## melt-quenched amorphous germanium-antimony-selenium (35 at.% Ge, 15 at.% Sb and 50 at.% Se)
r2SCAN with HSE06's shift results
remark: a learned potential made the glass; this method failed a lab check: Tauc gap, between like materials
theoretical Tauc-plot optical bandgap: 0.698 eV

## amorphous Si58Y37Al5 oxynitride with 44% N
r2SCAN with HSE06's shift results
remark: a learned potential made the glass
theoretical Tauc-plot optical bandgap: 4.57 eV
RI at 633 nm: 1.960

## melt-quenched amorphous Si-B-Na-O (cation ratio Si:B:Na = 41:34:25)
r2SCAN with HSE06's shift results
remark: a learned potential made the glass
theoretical Tauc-plot optical bandgap: 6.52 eV
RI at 633 nm: 1.486

## melt-quenched amorphous Nb-La-Hf-O (cation ratio Nb:La:Hf = 50:29:21)
r2SCAN with HSE06's shift results
remark: a learned potential made the glass
theoretical Tauc-plot optical bandgap: 4.48 eV
RI at 633 nm: 2.121